Computed values

Ir3Rh5Sn4 (Pm) by r2SCAN -> mean bond length at the Rh site for 13-fold coordination 2.876 Å, mean bond length at the Ir site for 13-fold coordination 2.876 Å